First-principles data

Calculations on the reaction AsH3(g) → AsH2* + H* (dissociative adsorption) at the two atoms of one dimer (bare Ge and bare Ge) on clean Si(001)-(2×1) surface with Ge as the topmost atomic layer (2.36 nm² slab cell) with transition-state theory on r²SCAN+rVV10 (remark: this method missed its lab check on barriers) yield a decadic logarithm of the rate per available site in 1/s, from the gas phase over the barrier, at 1 Torr and 400 °C of 3.0, a decadic logarithm of the rate per available site in 1/s, from the gas phase over the barrier, at 1 Torr and 600 °C of 2.9, a decadic logarithm of the rate per available site in 1/s, from the gas phase over the barrier, at 1 Torr and 800 °C of 2.9, a decadic logarithm of the rate per available site in 1/s, from the gas phase over the barrier, at 1 Torr and 1000 °C of 2.9, a log10(k/s⁻¹) from the adsorbed state at 400 °C of 7.5 and a log10(k/s⁻¹) from the adsorbed state at 600 °C of 8.6. With transition-state theory on rev-vdW-DF2//r²SCAN+rVV10, we obtain for the etch step H(g) → H (on its neighbour Si), with the surface's Si-Si parted (the first reaction of H• near the Si-Si back bond of (*Si)2(*SiCl)SiCl) on dimer-reconstructed Si(100)-(2×1) surface with each dimer atom capped by one Cl (lateral cell area of 1.18 nm²) (remark: r2SCAN+rVV10 missed its lab check on barriers; a lower path may exist; another bond may react more easily; semilocal DFT tends to lower or remove radicals' barriers; the saddle may be that of another motion) a log10 of the rate in s⁻¹ at which a free site reacts over the barrier with the gas at 1 Torr, 25 °C of 5.6, a log10 of the rate in s⁻¹ at which a free site reacts over the barrier with the gas at 1 Torr, 250 °C of 5.5 and a log10 of the rate in s⁻¹ at which a free site reacts over the barrier with the gas at 1 Torr, 600 °C of 5.4. Calculations on the ligand transfer F* + AlCl(CH3)2 → Cl* + AlF(CH3)2, which hands Cl to a top Zr atom (originally bonded to 5 F and 3 O) on fluorinated monoclinic ZrO2(-111) surface at a F coverage of 18.0 nm⁻² (lateral cell area of 1.33 nm²) with transition-state theory on RPBE//r²SCAN+rVV10 (remark: r2SCAN+rVV10 missed its lab check on barriers; a higher saddle may lie on the way; the barrier may be largely the molecule's release from another site; the products lie above the transition state; the starting site has a lower form; the surface is metastable, as it has a lower form) yield a log10 of the rate in s⁻¹ at which a free site reacts over the barrier with the gas at 1 Torr, 150 °C of -9.5, a log10 of the rate in s⁻¹ at which a free site reacts over the barrier with the gas at 1 Torr, 250 °C of -7.8 and a log10 of the rate in s⁻¹ at which a free site reacts over the barrier with the gas at 1 Torr, 350 °C of -6.5. Calculations on the reaction O-H* + BMe3 → O-BMe2* + CH4 (first ligand exchange) on (101) surface of α-cristobalite SiO2 with 4.9 Q³ silanols per nm² (periodic cell with a 1.63 nm² cross section) with transition-state theory on HSE06-D3(BJ)//r²SCAN+rVV10 with a ωB97M-V cluster correction (remark: r2SCAN+rVV10 missed its lab check on barriers) yield a decadic logarithm of the rate of passage over the barrier (s⁻¹ per empty site) starting from gas at 1 Torr and 100 °C of -8.6, a decadic logarithm of the rate of passage over the barrier (s⁻¹ per empty site) starting from gas at 1 Torr and 200 °C of -6.8, a decadic logarithm of the rate of passage over the barrier (s⁻¹ per empty site) starting from gas at 1 Torr and 300 °C of -5.6, a decadic logarithm of the rate of passage over the barrier (s⁻¹ per empty site) starting from gas at 1 Torr and 400 °C of -4.7, a log10(k/s⁻¹) from the adsorbed state at 100 °C of -2.3 and a log10(k/s⁻¹) from the adsorbed state at 200 °C of 0.5.